First-principles data

- β-trisilicon tetranitride in P63/m, #176, C–B complex (C_Si–B_Si), charge +1, spin 1, about Cs symmetry, nucleus: N with 3 Si at 1.73 to 1.75 Å, 2.79 Å from the atom with the most spin, mean of 2 alike: DD-PBE0 on HSE06 geometries isotropic hyperfine parameter A_iso of ¹⁴N 2.38 MHz, ¹⁴N anisotropic hyperfine constant b (A∥ = a + 2b) 1.68 MHz, e²Qq/h (¹⁴N) -1.98 MHz, atomic spin population (Voronoi partitioning) 0.053 electrons
- polar Pca2₁ ZrO2 containing Yb on 6.25% of cation sites together with compensating O-site vacancies on 1.56% of O sites, stress-free, single Zr30Yb2O63 special quasirandom structure, collective polarization reversal through the Pbcm intermediate with oxygen crossing the cation planes: r²SCAN+rVV10 (remark: not checked against measurements) ferroelectric switching barrier 134.9 meV per formula unit, energy of the switched state relative to the initial state, with the dopant sites unchanged 2.0 meV per formula unit, ½ΔP on switching, c-axis component 66.5 μC cm⁻²
- clean Si(001)-(2×1) surface, band of the scissor of AsH2 bonded to Si (one mode per cell) at the reacting site after the step AsH3(g) → AsH2* + H* (at neighbouring atoms of two dimers in one row (bare Si and bare Ge)), computational cell 2.4 nm² in area: rev-vdW-DF2 (remark: the product may have lower forms) wave number (harmonic) 937 1/cm
- InGaZnO4 in P2/m, Zn on Ga's site next to Zn on Ga's site, Ga and Zn ordered in rows, charge -1, spin 1/2, about Cs symmetry, nucleus: Zn with 4 O at 1.96 to 2.00 Å, 2.0 Å from the atom with the most spin: HSE06 (remark: the isotropic part lacks core polarization) smallest-magnitude principal value of the ⁶⁷Zn hyperfine tensor -16.1 MHz, ⁶⁷Zn HFC tensor eigenvalue of intermediate magnitude -16.5 MHz, largest-magnitude principal value of the ⁶⁷Zn hyperfine tensor -20.1 MHz